First-principles data

Within DFT (r2SCAN), GdYO2 (P63/mmc) is found to have a net moment of 0.00 μB/atom.

Within r2SCAN+rVV10, LaMg5Ga2 (Amm2) is found to have a net moment of 0.00 μB/atom.

Within DFT (r2SCAN), Cu16RuMo7O32 (P1) is found to have a net moment of 0.00 μB/atom.

Within r2SCAN+rVV10, MgGa2GeN4 (Pmn21) is found to have a net moment of 0.00 μB/atom.

Within hybrid DFT (HSE06), CaPt3O6 (Cmmm) is found to have a net moment of 0.00 μB/atom.

Hg2CdTe2S (Cmc21) was studied in SCAN, where its net moment equals 0.00 μB/atom.

RuGe63 (P-43m) was studied in DFT (r2SCAN), where its net moment equals 0.00 μB/atom.

HfIrTe4 (Pmn21) was studied in r2SCAN+D4, where its net moment equals 0.00 μB/atom.

Within DFT (r2SCAN), Nb48Si15P (P1) is found to have a net moment of 0.00 μB/atom.

Within DFT (r2SCAN), Sr23CaHf4O32 (Cmmm) is found to have a net moment of 0.00 μB/atom.

Within DFT (r2SCAN), LiPbI3 (P-3) is found to have a net moment of 0.00 μB/atom.

Within DFT (r2SCAN), Ca12MnV7O32 (P1) (remark: the magnetic order is undecided) is found to have a net moment of 0.04 μB/atom.

AsTeSe2 (P1) was studied in vdW-DF3-opt2, where its net moment equals 0.00 μB/atom.

Within DFT (r2SCAN), Np2Ni3Si5 (Ibam) is found to have a net moment of 0.00 μB/atom.

Within r2SCAN+rVV10, PbCu2HgTeSe3 (Cm) is found to have a net moment of 0.00 μB/atom.

Within DFT (r2SCAN), NdCo9Si2 (I41/amd) (remark: 4f moments left out) is found to have a net moment of 1.07 μB/atom. As measured, NdCo9Si2 (I41/amd) has a saturation moment per atom of 0.925 μB (BaCd11-derived tetragonal, 4.2 K).

Within DFT (r2SCAN), Ta2TeS3 (P3m1) (remark: the magnetic order is undecided) is found to have a net moment of 0.23 μB/atom.

CdZn2Se2S (Cmc21) was studied in r2SCAN+rVV10, where its net moment equals 0.00 μB/atom.

Within r2SCAN+rVV10, BiInO2 (Imma) is found to have a net moment of 0.00 μB/atom.

Cu2CdSiSe4 (Pmn21) was studied in hybrid DFT (HSE06), where its net moment equals 0.00 μB/atom.

Within hybrid DFT (HSE06), Pt4SeS3 (P-4m2) is found to have a net moment of 0.00 μB/atom.

Within hybrid DFT (HSE06), orthorhombic Gd2TiO5 (remark: the magnetic order is undecided) is found to have a net moment of 0.00 μB/atom.

LiRhAl2 (Fm-3m) was studied in DFT (r2SCAN), where its net moment equals 0.00 μB/atom.

TlPt2S3 (P-3m1) was studied in r2SCAN+rVV10, where its net moment equals 0.00 μB/atom.

YbIrSb (Pnma) was studied in DFT (r2SCAN) (remark: the magnetic order is undecided), where its net moment equals 0.09 μB/atom.

chalcopyrite BeSiP2 was studied in DFT (r2SCAN), where its net moment equals 0.00 μB/atom.

ErV3O9 (C2/c) was studied in r2SCAN+U (remark: 4f moments left out), where its net moment equals 0.00 μB/atom.

Within DFT (r2SCAN), BaCo2(AsO4)2 (R-3) (remark: the magnetic order is undecided) is found to have a net moment of 0.46 μB/atom.

NaLiGa2Si4O12 (C2) was studied in r2SCAN+rVV10, where its net moment equals 0.00 μB/atom.

ScHf2Sb (Cmcm) was studied in DFT (r2SCAN), where its net moment equals 0.00 μB/atom.

Within DFT (r2SCAN), SnV4O12 (C2/c) is found to have a net moment of 0.00 μB/atom.

Ba4PtO6 (R-3c) was studied in hybrid DFT (HSE06), where its net moment equals 0.00 μB/atom.